Simulation summary

TM predicts that Ti₃InS₆ (titanium indium sulfide) [No. 148] has a calculated bandgap of 0.00 eV. HSE06 gives Ba₂H₂SeTe₃Y₂ [No. 69] a calculated bandgap of 1.69 eV.